Simulation summary

We ran r²SCAN+rVV10 on HfVPtS6 (space group P3m1) and found that its net magnetization is 0.11 μB per atom.

We ran DFT-PBEsol on GdCuO2 (space group R-3m) and found that its net magnetization is 1.75 μB per atom.

When YFe2S3 (space group P-3m1) is calculated with WC (remark: not the ground state), the net magnetization is 1.15 μB per atom.

When Co2Si (space group P-62m) (on the lattice of Pd2Si) is calculated with DFT-r2SCAN, the net magnetization is 1.05 μB per atom.

We ran r²SCAN-L on FeBe3 (space group P4/mmm) (remark: not the ground state; doubtful: it relaxed to a cell whose proportions differ from the given one's by over 8%) and found that its net magnetization is 0.00 μB per atom.

We ran DFT-HSE06 on ordered CoPt4Zn0.5Cd0.5 (space group I4/mmm) (under 10 GPa) and found that its net magnetization is 0.46 μB per atom.

When MnPd2Pb (space group Fm-3m) ((001) biaxial strain, ε_∥ = +2.4%, ε_⊥ = 0) is calculated with DFT-HSE06, the net magnetization is 1.20 μB per atom.

We ran DFT-r2SCAN on Sm6IrO12 (space group R-3) (on the lattice of La6IrO12) (remark: doubtful) and found that its net magnetization is 1.42 μB per atom.

We ran PBEsol+U on Cu2MnSiSe2Te2 (space group Fmm2) and found that its net magnetization is 0.62 μB per atom.

We ran DFT-PBEsol on Ru2Co2PtNi (space group P4/mmm) and found that its net magnetization is 0.58 μB per atom.

We ran rSCAN on Co3Ge (space group Pm-3m) and found that its net magnetization is 1.17 μB per atom.

We ran DFT-PBEsol on LuCoPO (space group P4/nmm) (-1.5% biaxial strain parallel to (001)) and found that its net magnetization is 0.09 μB per atom.

We ran TM on Ba2MnTeO6 (space group Fm-3m) (+1.5% biaxial strain parallel to (001)) (remark: not the ground state) and found that its net magnetization is 0.50 μB per atom.

When Sc2MnAuC (space group P4/mmm) is calculated with DFT-HSE06 (remark: not the ground state), the net magnetization is 0.66 μB per atom.

When ReFeB2 (space group Amm2) is calculated with MS-B86bl, the net magnetization is 0.46 μB per atom.

We ran MS-B86bl on Ba2LaRuO6 (space group P-1) (under 16 GPa) (remark: not the ground state) and found that its net magnetization is 0.30 μB per atom.

When Ba3VSe5 (space group I4/mcm) is calculated with DFT-r2SCAN, the net magnetization is 0.11 μB per atom.

When GdHBr2 (space group P63/mmc) (at the lattice parameters of ErHBr2) is calculated with LDA+U, the net magnetization is 1.75 μB per atom.

We ran DFT-r2SCAN on Ca4Pt2FeNiN2 (space group I4/mmm) ((001) biaxial strain, ε_∥ = +1.6%, ε_⊥ = 0) and found that its net magnetization is 0.20 μB per atom.

When ordered MnIn0.5Al0.5 (space group P4/mmm) is calculated with DFT-r2SCAN, the net magnetization is 1.72 μB per atom.

When YCoSi (space group P4/nmm) is calculated with SOGGA, the net magnetization is 0.03 μB per atom.

When CoBi2O6 (space group P-31m) (under uniaxial strain of +2.4% in the [0001] direction, other dimensions fixed) is calculated with HLE17, the net magnetization is 0.33 μB per atom.

When MnO (space group Cmc21) is calculated with r²SCAN0, the net magnetization is 0.00 μB per atom.

When V2SiO5 (space group I41/amd) (under uniaxial strain of -4.5% in the [001] direction, other dimensions fixed) is calculated with DFT-HSE06, the net magnetization is 0.50 μB per atom.

When NiCN2 (space group R-3m) (-3% biaxial strain parallel to (0001)) is calculated with DFT-PBEsol, the net magnetization is 0.00 μB per atom.

When CoPdNi4 (space group P3m1) (ε_[11-20] = +1.2%, uniaxial) is calculated with r²SCAN+rVV10, the net magnetization is 0.86 μB per atom.

We ran DFT-HSE06 on AgErS2 (space group R-3m) (at the lattice parameters of KErS2) and found that its net magnetization is 0.75 μB per atom.

When FePt2Pd (space group P4/mmm) is calculated with r²SCAN+SOC (remark: not the ground state), the net magnetization is 1.01 μB per atom.

We ran r²SCAN+rVV10 on MnCoNi10 (space group C2/m) and found that its net magnetization is 1.06 μB per atom.

We ran DFT-HSE06 on Mg2NiPd (space group Fm-3m) (at the lattice parameters of Mg2NiCu) and found that its net magnetization is 0.11 μB per atom.

We ran AM05 on VPt5 (space group Cmmm) (at the lattice parameters of TiPt5) and found that its net magnetization is 0.11 μB per atom.

We ran DFT-HSE06 on TiAgCl6 (space group P-1) (remark: doubtful: it relaxed to a cell whose proportions differ from the given one's by over 8%) and found that its net magnetization is 0.12 μB per atom.